DFT-HSE06 predicts that Zn2Sn in Fm-3m has a bulk modulus of 53 GPa.

SevenNet-l3i5 (machine-learned potential) gives SrMg2Si2 in I4/mmm a bulk modulus of 49 GPa.

PET-MAD-S 1.6 (machine-learned potential) predicts that Ga4AlAs3Sb2 in R3m has a bulk modulus of 59 GPa.

DFT-PBEsol predicts that cubic AlAuTi in #216 has a bulk modulus of 130 GPa.

DFT-HSE06 predicts that cubic BiC2InY6 in #225 has a bulk modulus of 83 GPa.

SevenNet-0 (machine-learned potential) gives monoclinic Cd2Mg2STe5Zn2 in #5 a bulk modulus of 40 GPa.

DFT-PBEsol predicts that hexagonal AsPtY in #187 has a bulk modulus of 122 GPa.

PET-OMat-S (machine-learned potential) gives Au7Cu in Fm-3m a bulk modulus of 131 GPa.

MACE-MPA-0 (machine-learned potential) predicts that Y2CoPtB in P4/mmm has a bulk modulus of 102 GPa.

DFT-PBEsol predicts that cubic CP3Zr4 in #221 has a bulk modulus of 161 GPa.

DFT-PBEsol gives CsPdO6Br in P312 a bulk modulus of 57 GPa.

DFT-PBEsol gives tetragonal HfRh6Ta in #123 a bulk modulus of 269 GPa.

PET-MAD-S 1.6 (machine-learned potential) predicts that tetragonal GaKS4Sn in #82 has a bulk modulus of 21 GPa.

DFT-PBEsol gives orthorhombic HfN4TaTi2 in #47 a bulk modulus of 305 GPa.

PET-OMAD-S (machine-learned potential) predicts that BeZnGe2As4 in I-42m has a bulk modulus of 67 GPa.

BEEF-vdW gives GaAl3P3N in Amm2 a bulk modulus of 87 GPa.